When a Tc-for-In substitution (Tc_In) in bixbyite indium oxide in Ia-3 (In site surrounded by 6 O atoms averaging 2.19 Å away, m_tot(q = +3) = 1 μB, m_tot(q = +2) = 2 μB) is calculated with HSE06 (remark: the host also self-traps holes; such energies were too low in their lab check), the vertical photoionization energy for hole emission from charge state +3 is 1.84 eV.